Simulation summary

Q: What does DFT-r2SCAN give for Li2IrAg [Fm-3m]?
A: The theoretical density is 9.92 g cm⁻³, the decomposition energy (negative if stable) is 345 meV/atom, the E_coh per atom is 3.19 eV/atom and the electronic DOS g(EF) is 0.49 per eV per atom.

Task: estimate the DFT-PBEsol result for Nb2Si3Sb [P4mm].
Answer: theoretical density 6.54 g cm⁻³, decomposition energy (negative if stable) 73 meV/atom and electronic DOS g(EF) 0.25 per eV per atom

Task: estimate the DFT-r2SCAN result for K₂CuAsS₄ [Fddd].
Answer: theoretical density 2.67 g cm⁻³, decomposition energy (negative if stable) 112 meV/atom and E_coh per atom 3.23 eV/atom

Task: estimate the r²SCAN+rVV10 result for CdGa₂GeSb₄ [I-4].
Answer: theoretical density 5.65 g cm⁻³, decomposition energy (negative if stable) 49 meV/atom, E_coh per atom 2.90 eV/atom and electronic DOS g(EF) 0.03 per eV per atom